When Ag2NiSnS4 (space group Fmm2) is calculated with PET-OMat-S (machine-learned potential), the formation energy is -0.21 eV atom⁻¹.
We ran GGA-PBEsol on ordered Cs0.5Rb0.5PbI3 (space group #31) and found that its formation energy is -1.20 eV atom⁻¹.